- Ba2MoNbO6 in Fm-3m, no. 225: HSE06 heat of formation -2.75 eV/atom
- Pd3Si3Ti in P6_3/mmc, no. 194: r²SCAN heat of formation -0.36 eV/atom
- YTaF8 in Pc: r2SCAN+rVV10 heat of formation -3.90 eV/atom
- LaMoO4 in P4/nmm: r2SCAN+U heat of formation -2.70 eV/atom
- Br6CCs7N in R3, no. 146: r²SCAN heat of formation -1.69 eV/atom
- Mo3N4 in P-31m: r²SCAN heat of formation -0.54 eV/atom
- Zr2Nb2Al3 in P6/mmm: r²SCAN heat of formation -0.48 eV/atom
- CoCs3Fe3O8 in P1, no. 1: HSE06 heat of formation -1.61 eV/atom
- GeMn2Ni3O8 in R3m, no. 160: r2SCAN+U heat of formation -1.64 eV/atom
- FePO4 in C2221: r²SCAN heat of formation -2.09 eV/atom; vs experiment: FePO4 (heterosite, Pnma): formation enthalpy = -299.6 kcal/mol
- rock-salt CV, spin-unpolarized: r²SCAN heat of formation -0.53 eV/atom; vs experiment: CV (NaCl type, Fm-3m): formation enthalpy = -102.6 kJ/mol
- Au2O3Sn2 in P-1, no. 2: r2SCAN+rVV10 heat of formation -1.22 eV/atom